formula; space group; case; theory; remark; result
SiH2I2 adsorbed on Si-terminated tetragonal MoSi2(112) precovered with 2.4 (CH3)3CN per nm²; -; cell cross-section 1.65 nm^2; r²SCAN+rVV10//rev-vdW-DF2; the same calculation in rev-vdW-DF2 missed its lab check on clean surfaces; energy of adsorption (negative = exothermic) -0.43 eV
pristine (0001) facet of Co; -; ordered monolayer of the phosphonic acid C10H6F17O3P (R-PO(OH)2 → RPO3H* + ½ H2, R = 1H,1H,2H,2H-perfluorodecyl), 1-molecule cell, 3.17 molecules/nm²; rev-vdW-DF2; this kind of calculation missed its lab check; film thickness from the topmost atom of the uncoated substrate to the topmost atom of the monolayer, ignoring hydrogen 13.7 Å
gaseous Sn(N(CH3)2)3(HCOO); -; -; ωB97X-D3(BJ); -; μ_tot 0.79 D
near-interfacial V_O defect with one S atom added, a-SiO2 on a-InGaZnO4; -; in the amorphous SiO2, 0.3 Å away from interface 1; r²SCAN; "one site in one model; a nearby site is lower; a lower state of another sort isn't counted; includes a wider rearrangement of the stack; its depth differs with its charge; not checked against measurements"; "dissociation energy for release of a free S atom, defect charge q = +2 in both initial and final states 2.33 eV; sulfur binding energy (positive when bound, relative to the free atom) for EF at the top of the valence band of amorphous InGaZnO4 2.33 eV"
wurtzite AlN; P63mc; Zr on Al's site next to a vacancy of N, charge +1, spin 1/2, about Cs symmetry, nucleus: Al with 4 N at 1.88 to 1.96 Å, 4.75 Å from the atom with the most spin; PBEsol on HSE06 geometries; the isotropic part lacks core polarization; "isotropic hyperfine parameter a for ²⁷Al 7.47 MHz; b(²⁷Al) = (A∥ − A_iso)/2 0.93 MHz"
zircon-type HfSiO4; -; substitutional P impurity at the Si site complexed with a substitutional B impurity at the Si site, charge +1, spin 1/2, about Cs symmetry, nucleus: Hf with 8 O at 2.09 to 2.36 Å, 2.36 Å from the atom with the most spin; DD-PBE0 on HSE06 geometries; -; net unpaired spin inside the atomic Voronoi polyhedron -0.009 electrons
wurtzite GaN; P63mc; interstitial Mo, charge +3, spin 3/2, about Cs symmetry, nucleus: Ga with 4 N at 1.93 to 2.00 Å, 3.68 Å from the atom with the most spin, mean of 2 alike; HSE; the isotropic part lacks core polarization; "⁶⁹Ga A-tensor eigenvalue of least magnitude 14.2 MHz; ⁶⁹Ga A-tensor eigenvalue of intermediate magnitude 14.2 MHz; principal value of A(⁶⁹Ga) with the greatest magnitude 18.4 MHz"
pristine monoclinic HfO2(-111); -; "surface Hf atom (bonded to 6 O, and to N of the adsorbate; 0.9 Å below the adsorbate-free surface's top heavy atom; one of 3 alike) beside the adsorbed product of the step Sn(NMe2)4 → Sn(NMe2)3* + NMe2*, coverage = 0.76/nm2"; PBEsol ΔSCF on r²SCAN+rVV10 geometries; "its lab check passed, but had no case like this; its calibration, in a metal, may not carry over; the product may have lower forms; less sure for a transition metal in a compound"; EB(Hf 4f7/2) (adsorbate-free surface E_vac = 0, calibrated to one experimental line) 21.26 eV
amorphous indium-zinc oxide (1:2 In:Zn); -; "Zn atom (bonded to 4 O; 3.98 Å from the defect) at an O vacancy holding one H (charge -1; as H on metal; the missing O was bonded to 3 Zn; nearest metals Zn at 1.7 Å, Zn at 1.7 Å, Zn at 2.8 Å, Zn at 3.1 Å and In at 3.1 Å)"; LAK on r²SCAN geometries; "such values missed their lab check; a learned potential made the glass; it may ionize in a larger cell; metals trap two of the electrons, and in HSE06 such forms are almost never as stable as charge +1; includes a lasting rearrangement of the glass"; nuclear quadrupole coupling constant C_Q of ⁶⁷Zn 17.5 MHz
shorted capacitor of tetragonal (P42/nmc) ZrO2 (100) between O-ended RuO2(100) electrodes; -; 8 cation planes thick, clamped to the polar phase's lattice, pseudocubic indices, fourfold axis in the plane along the polar phase's long axis, rutile RuO2 strained to fit the film, single domain; LDA on r²SCAN+rVV10 geometries; "the same calculation in HSE06 missed its lab check; an electrode reconstructed; an interface reacted; sensitive to spin"; "ΦBn averaged over both interfaces 2.21 eV; ΦBp (mean of top and bottom interfaces) 1.77 eV"
amorphous gallium-zinc oxide (1:2 Ga:Zn); -; O atom (bonded to 1 Ga and 3 Zn at 1.93 to 2.04 Å), pristine, quenched model 6; LAK on r²SCAN geometries; "such values missed their lab check; a learned potential made the glass"; C_Q(¹⁷O) 1.34 MHz
a-In–Ga–Zn–O with cation ratio In:Ga:Zn = 3:2:1; -; "Ga atom (bonded to 4 O; 2.60 Å from the defect) at an O vacancy (charge 0; the missing O was bonded to 1 In, 1 Ga and 1 Zn; nearest metals Zn at 2.1 Å, In at 2.3 Å, Ga at 2.5 Å, Ga at 2.6 Å and Zn at 3.2 Å)"; r²SCAN; "such values missed their lab check; a learned potential made the glass"; "C_Q(⁷¹Ga) -24.8 MHz; EFG tensor asymmetry 0.48"
monoclinic Ga2O3; -; substitutional Zn impurity at the Ga site complexed with a substitutional N impurity at the O site, charge +3, spin 1/2, on the Ga site with 4 O at a mean 1.84 Å and the O site with 3 Ga at a mean 1.91 Å, about Cs symmetry, nucleus: O with 1 Zn at 1.92 Å and 3 Ga at 1.94 to 2.00 Å, 2.6 Å from the atom with the most spin; DD-PBE0 on HSE06 geometries; -; "¹⁷O hyperfine coupling (Axx + Ayy + Azz)/3 -2.00 MHz; ¹⁷O dipolar hyperfine coupling T (A∥ = a_iso + 2T) -4.10 MHz; ¹⁷O CQ -1.57 MHz; net unpaired spin inside the atomic Voronoi polyhedron 0.022 electrons"
the reaction Ru(dmbd)(CO)3* → Ru(dmbd)(CO)2* + CO* on Al/Ru-terminated RuAl(110); -; dmbd: 2,3-dimethylbutadiene; rev-vdW-DF2; this method missed its lab check; "activation energy from the adsorbed reactant 0.06 eV; apparent activation energy relative to the gas-phase reactant -2.98 eV"
a-In–Ga–Zn–O with cation ratio In:Ga:Zn = 1:1:4; -; "18 O atoms (those within 4 Å of the defect) at an O vacancy with one H 3.4 Å away (charge -1; as H on metal; the missing O was bonded to 1 Ga and 2 Zn; the metals nearest to the vacant site are Zn at 1.6 Å, Zn at 1.7 Å, Zn at 2.1 Å, Zn at 2.2 Å and Zn at 3.3 Å)"; r²SCAN; "not checked against measurements; a learned potential made the glass; it may ionize in a larger cell; metals trap two of the electrons, and in HSE06 such forms are almost never as stable as charge +1; includes a lasting rearrangement of the glass; without the cell's charged background, about 0.2 eV higher per unit of positive charge"; initial-state ⟨EB(defect) − EB(no defect)⟩ for the O 1s level of the same atoms -0.04 eV
SiHCl3* → SiCl3* + H* on Si-terminated PtSi(011) (b < a < c) with 17.7 Pt nm⁻² preadsorbed; -; cell cross-section 1.58 nm^2; harmonic transition-state theory on r²SCAN+rVV10//rev-vdW-DF2; "the same calculation in rev-vdW-DF2 missed its lab check on clean surfaces' barriers; the saddle is mainly another motion than the bond's breaking; may be too fast, as any rise to the separated fragments isn't counted"; log10 of the reactive sticking coefficient at 300 °C 0.0
molybdenite (MoS2); P63/mmc, no. 194; substitutional O impurity at the S site complexed with a substitutional F impurity at the S site, 2H polytype, at the measured lattice, charge +1, C3v symmetry, local vibrational mode: the 2nd highest of 3, 2-fold degenerate; r²SCAN; -; isotopic shift in harmonic frequency when the defect's ¹⁶O is replaced by ¹⁸O -25.6 cm^-1
cassiterite (SnO2); -; substitutional Zn impurity at the Sn site, spin-polarized, total moment 1 μB at charge state -1 and 0 μB at charge state -2; HISS; such barriers missed their lab check, and real ones can be far lower; "classical electron-capture energy barrier from the crossing of the configuration-coordinate curves, initial charge -1 0.08 eV; ΔEb for e⁻ capture (Marcus), initial charge state -1 0.09 eV; Marcus activation energy for hole capture by the defect in charge state -2 0.05 eV"
HF-mediated Cd–Se bond scission in the CdSe model cluster Cd(OH)(H2O)2-SeH in water; -; 3 additional explicit water molecules, 1 M etchant, pathway in which the metal first binds the incoming group; LC-ωPBE-D3(BJ)/SMD//B3LYP-D4; "this method missed its lab check; the metal has fewer neighbors than in many solids, so may react far more easily than its film; the metal may hold too few waters; ωB97M-V's barriers on metals are below measured ones"; "Gibbs energy of activation at 25 °C taken as the largest increase from the reactants or any preceding minimum 65.2 kJ/mol; log10(k_Eyring/s⁻¹) per bond at 25 °C with 1 mol/L etchant 1.4"
amorphous In-Ga-Zn oxide (In:Ga:Zn = 2:1:3); -; "O atom (bonded to 2 In and 2 Zn; to 2 In and 1 Zn without the defect; 3.45 Å from the defect) at interstitial H (charge -1; as H on metal; nearest metals Ga at 1.6 Å, In at 2.1 Å, In at 2.9 Å, Zn at 3.4 Å and Ga at 3.7 Å)"; LAK on r²SCAN geometries; "such values missed their lab check; a learned potential made the glass; usually not the lowest form at this charge; includes a lasting rearrangement of the glass; the sign means little, as η is near 1"; C_Q(¹⁷O) -2.61 MHz
diamond(111), with one H on each top C atom; -; etch step (*C)3CH + H(g) → (*C)2CH2 + *C• (H• breaking the C-C back bond), 0.88 nm² cell; r²SCAN+rVV10; -; "C-H distance at the transition state (a bond that the reaction forms) 1.33 Å; scissile C–C bond length in the transition-state geometry 1.83 Å; TS imaginary frequency (lower bound) 1211 cm^-1"
MFM capacitor at V = 0 (film: Pca21 Hf0.5Zr0.5O2 (001), both electrodes: TiN (111) with N termination); -; thickness 8 cation planes, ordered alloy, NaCl-type TiN strained to the film, abrupt single-domain model, cubic fluorite as the polarization reference, top interface with 1/2 additional H per outermost cation, polarization down (away from the top); r²SCAN+rVV10; "not checked against measurements; an electrode reconstructed"; "P⊥ (E = 0, mid-film structure, vs. cubic fluorite) 76.4 μC/cm²; electric flux density at the center of the film 82.5 μC/cm²; out-of-plane lattice strain in the center of the film relative to bulk under the same in-plane strain -1.0 %"
Si2N2O; Cmc21; B on Si's site next to N on O's site, in its lowest form at each charge; DD-r²SCAN; "the supercell may bias an open shell's anisotropy; not checked against measurements"; "rate of change of formation energy with (001) in-plane biaxial tensile strain at charge 0 68 meV/%; strain coefficient of the formation energy for uniaxial stress along [100], tension positive, charge state q = 0 20 meV/%"
interstitial Mo in amorphous CaMgSi2O6; -; total cell charge +2, mean over cells of the lowest-energy site; r²SCAN; "this method missed its lab check; a learned potential made the glass"; d_min(Mo–X), X = any neighbouring atom 1.97 Å
isolated Au adatom on Au(111) biaxially stretched by 3%; -; -; RPBE; the same calculation in r2SCAN+rVV10 missed its lab check on metal adatoms; E_ads (vs. isolated atom, negative = bound) -2.179 eV
Co(CO)3(NO)(ads) → Co(CO)3(ads) + NO(ads) on CoAl(110) (Al/Co termination, Al precoverage 14.3 nm⁻²); -; cell cross-section 0.91 nm^2; harmonic transition-state theory on RPBE//rev-vdW-DF2; "the surface itself rearranges; the layer rearranges into a lower form than its reference; an adsorbed state may be short-lived; only an estimate, as no saddle converged; may be too fast, as any rise to the separated fragments isn't counted"; "log10 k_fwd (s⁻¹) at 200 °C 8.3; log10 k_fwd (s⁻¹) at 300 °C 9.1; log10 k_fwd (s⁻¹) at 400 °C 9.7"
amorphous gallium-zinc oxide (2:1 Ga:Zn); -; "O atom (bonded to 2 Ga and 1 Zn; 2.79 Å from the defect) at an O vacancy (charge +2; the missing O was bonded to 2 Ga and 1 Zn; nearest metals Zn at 1.9 Å, Ga at 1.9 Å, Ga at 3.0 Å, Zn at 3.3 Å and Ga at 3.5 Å)"; HSE06 on r²SCAN geometries; "such values missed their lab check; a learned potential made the glass"; C_Q(¹⁷O) 5.29 MHz
unpassivated (0001) face of hexagonal La2O3; -; ordered monolayer of the alcohol C10H5F17O (R-OH → RO* + H*, R = 1H,1H,2H,2H-perfluorodecyl, H* on a surface anion), 2-molecule cell, 3.74 molecules/nm²; BEEF-vdW on rev-vdW-DF2 geometries; "this kind of calculation missed its lab check; such changes were mostly too negative; includes a rearrangement of the surface"; WF shift vs. uncoated substrate (flat-band vacuum-level step) 0.71 eV
gaseous Mo(CH3N(CH3)NH)Br3; -; -; PW6B95-D3(BJ)//ωB97X-D3(BJ); the singlet is spin-contaminated, so the true gap may be twice this; E(singlet) − E(triplet) 30.9 kJ/mol
the aqueous reaction CH3C(O)OOH + Si(OH)3(PH2) → CH3COOH + Si(OH)3(OPH2); -; undissociated molecules at 1 mol/L in pure water, no explicit solvent; DLPNO-CCSD(T)/CBS//B3LYP-D4 plus ωB97M-V/SMD solvation; checked against only a few measurements; Gibbs free energy of reaction at 25 °C -412.6 kJ/mol
a-In–Ga–Zn–O with cation ratio In:Ga:Zn = 1:1:2; -; "O atom (bonded to 1 Ga and 3 Zn; 3.00 Å from the defect) at an O vacancy holding one H (charge -1; as H on metal; the missing O was bonded to 1 In, 1 Ga and 2 Zn; nearest metals In at 2.0 Å, Zn at 2.0 Å, Zn at 2.1 Å, Ga at 2.2 Å and Zn at 3.4 Å)"; LAK on r²SCAN geometries; "such values missed their lab check; a learned potential made the glass; metals trap two of the electrons, and in HSE06 such forms are almost never as stable as charge +1"; C_Q(¹⁷O) 3.27 MHz
CoSi2; Fm-3m, no. 225; Cd diffusion by exchange with a vacancy, Si-site substitutional–vacancy pair, vacancy also on the Si site; RPBE on r²SCAN geometries; "the same calculation in r2SCAN missed its lab check; a structure wasn't relaxed in its final electronic state"; Q at fixed vacancy concentration 0.77 eV